When an O atom (neighbours Zn at 1.89 Å (which has 2 O), Zn at 1.97 Å (4 O), Zn at 1.99 Å (4 O), Zn at 2.03 Å (4 O); 3.07 Å from the defect) at an O vacancy holding one H (charge 0; as H on metal; the missing O was bonded to 1 Ga and 3 Zn; nearest metals Zn at 1.8 Å, Ga at 1.9 Å, Zn at 2.2 Å, Zn at 2.7 Å and Zn at 3.5 Å) in amorphous In-Ga-Zn oxide (In:Ga:Zn = 1:3:6) is calculated with r²SCAN (remark: not checked against measurements; a learned potential made the glass; it may ionize in a larger cell; this form is never the stable one in HSE06), the contact hyperfine parameter for O-17 is -49.1 MHz, the ¹⁷O HFC tensor principal value of least magnitude is -38.9 MHz, the ¹⁷O hyperfine principal value (intermediate in magnitude) is -38.9 MHz and the ¹⁷O hyperfine principal value (largest in magnitude) is -69.5 MHz.

When VF3 (R-3c) is calculated with rev-vdW-DF2 (remark: open d shells are described poorly without a U; on a k-mesh that can miss the band edges), the calculated bandgap energy is 0.00 eV.

When N_S defect in a free-standing 1T-ZrS2 monolayer is calculated with r2SCAN+rVV10 (remark: depends on the cell's size; not checked against measurements), the formation energy for q = 0, chemical potentials from N2 gas and α-S is 1.77 eV.

When the etch step (*O)3SiCl + HCl(g) → (*O)2SiCl2 + *OH (HCl breaking the Si-O back bond) on hydroxylated α-cristobalite SiO2(101) (4.9 OH/nm², single silanols) (1.63 nm² cell) is calculated with r2SCAN+rVV10 (remark: not checked against measurements), the binding energy of the reactant to the surface (negative if bound) is -0.35 eV, the ΔE (separated reactants → product) is 0.88 eV and the reaction energy ΔE at the best site identified (product minus isolated reactants) is 0.08 eV.

We ran transition-state theory on optB88-vdW//r2SCAN+rVV10 on the reaction [C2H3O2]* + AlMe3 → Me* + [C2H3O2]AlMe2* (AlMe3 = trimethylaluminium) at a full inhibitor layer of acetic acid (bound by AcOH → C2H3O2* + ½ H2; 6.7 per nm²), less one molecule per cell, on clean copper (111) surface (1.48 nm² cell, gas at 10 Pa) (remark: not checked against measurements; with estimated vibrations) and found that its base-10 logarithm of the unimolecular rate constant from the adsorbed state in s⁻¹ at 250 °C is 6.1.

When the gas-phase reaction AlHCl2 → AlCl + HCl is calculated with optB88-vdW//PBE0-D3(BJ) (remark: the same calculation in ωB97M-V missed its lab check on main-group barriers), the activation enthalpy at 298 K (one step) is 250.2 kJ/mol.

When an F atom (bonded to C, and to Al of the surface) of intact adsorbed CF4 on clean (0001) face of Al2O3 in the alpha phase (coverage 0.73 per nm²) is calculated with r2SCAN+rVV10, the fluorine–carbon bond length is 1.40 Å, the distance from adsorbate F to the bonded surface Al atom is 2.05 Å and the height h above the top non-H atom of the adsorbate-free slab is 2.2 Å.

When a single Ta_Si defect 3.1 Å beneath the Si-terminated PtSi(011) surface (axes b < a < c) is calculated with rev-vdW-DF2 (remark: this method missed its lab check on pure metals), the substitutional energy of Ta at the Si site (μ_Ta and μ_Si from the pure solids) is 1.54 eV and the seg. energy (ref. like site at depth 5.1 Å, negative favors this site) is -0.33 eV.

We ran r2SCAN+rVV10//rev-vdW-DF2 on atomic Ru adsorbed on Ru(0001) precovered with 9.8 NH per nm² (1.02 nm² cell) (remark: the same calculation in rev-vdW-DF2 missed its lab check on clean surfaces) and found that its E_form relative to bulk Ru is 2.49 eV and its ΔΔE_ads vs. clean surface (positive = weaker binding) is 1.12 eV.

We ran HSE on oxygen interstitial close to the amorphous HfO2/amorphous In3GaZn2O8 interface (0.9 Å into the amorphous HfO2 from interface 1, bonded to 2 Hf + 1 O at charge +1, bonded to 1 Hf + 1 In + 1 Zn at charge -2) (remark: one site in one model) and found that its net magnetic moment (spin only) in charge state -1 is 1 μ_B, its shortest bond distance from the O atom, to a neighbouring Zn, charge state -1 is 2.063 Å, its IAO charge on the oxygen atom (q = -1) is -0.70 e and its Hirshfeld spin population of the most spin-polarized atom, O, charge state -1 is 0.60 μ_B.

We ran r2SCAN-D4//ωB97X-D3(BJ) on the reaction AlH(NH3)(g) → Al(NH3)(g) + H(g) (remark: not checked against measurements; a structure keeps a stray imaginary mode) and found that its bond dissociation energy at 0 K is 2.95 eV.

We ran HSE on zinc- and silicon-codoped wurtzite GaN, with 12.5% and 12.5% of cation sites occupied, respectively (stress-free, one quasi-random Ga36Zn6Si6N48 cell) (remark: not checked against measurements) and found that its a-axis length is 3.164 Å and its lattice parameter c is 5.147 Å.

We ran ωB97M-V/SMD//B3LYP-D4 on the aqueous cleavage of the Ga-O bond of [Ga(OH)3-OSi(OH)3]⁻ (a cluster model of a silicate of Ga) by F⁻ (3 further explicit waters, etchant at 1 mol/L, a path on which the metal first binds the new group) (remark: this method missed its lab check; continuum solvation is poor at so high a charge; includes the metal's uptake of water; the metal may hold too few waters; forms with a further bridge, which can be much lower, were left out) and found that its complexation free energy at 25 °C (reactant complex minus separated reactants) is 20.5 kJ/mol, its Gibbs free energy of the first transition state (Ga-F bond formation) relative to the separated reactants at 25 °C is 33.9 kJ/mol, its ΔG of the intermediate vs. separated reactants (bond intact, new ligand other than H2O on the metal, 25 °C) is 32.7 kJ/mol, its Gibbs free energy of TS2 (Ga–O bond cleavage) relative to the separated reactants at 25 °C is 59.3 kJ/mol and its G(product complex) − G(separated reactants) at 25 °C is 49.6 kJ/mol.

When one impact of a neutral 15 eV He atom on bare W(100) (incident along the normal, on a line that passes 1.81 Å from W at the top and 1.89 Å from W at the top, slab at 0 K, depths below the host's highest atom, negative above it) is calculated with r2SCAN molecular dynamics (remark: one trajectory, not a mean), the distance from the projectile to the nearest atom at 16.3 fs is 1.37 Å, the distance from the projectile to the nearest atom at 19.9 fs is 1.56 Å, the distance from the projectile to the nearest atom at 46.5 fs is 1.25 Å, the distance from the projectile to the nearest atom at 56.4 fs is 1.29 Å, the distance from the projectile to the nearest atom at 124.6 fs is 1.79 Å and the distance from the projectile to the nearest atom at 195.7 fs is 1.73 Å.

We ran LDA on monoclinic (P21/c) ZrO2 with Sc on 12.5% of the cation sites and Ta on 12.5% of the cation sites (stress-free, one quasi-random Zr24Sc4Ta4O64 cell) (remark: not checked against measurements) and found that its energy difference from the polar Pca2_1 phase, E − E(Pca2_1) is -42.4 meV per formula unit.

When interstitial hydrogen in CdTe (in its lowest form at each charge) is calculated with HSE (remark: not checked against measurements), the relaxation volume in charge state -1 with the Fermi level at the valence band maximum is 0.3 Å³, the defect relaxation volume in charge state -1 at EF = E_CBM is -13.5 Å³, the biaxial strain coefficient of the defect formation energy ((001) plane, tensile positive), lowest value over all orientations, charge state -1, Fermi energy at the valence-band edge is -4 meV/%, the maximum dE_f/dε over defect orientations for biaxial tensile strain in the (001) plane, q = -1, EF at the VBM is 6 meV/%, the rate of change of the formation energy with uniaxial-stress tensile strain along [110], q = -1, Fermi energy at the valence band edge, lowest value over orientations is -11 meV/% and the maximum strain derivative of the defect formation energy over orientations, uniaxial tension along [110], charge state -1, Fermi level at the VBM is 17 meV/%.